Calculated properties

PBEsol run on Ga₄SnSb₂Te (space group I4̄2m, tetragonal) (remark: without LO-TO splitting) finished: ω_max(Γ) = 232 cm⁻¹
PBEsol+D3(BJ) run on alpha-O, external pressure of 1.5 GPa (remark: without LO-TO splitting) finished: ω_max(Γ) = 1607 cm⁻¹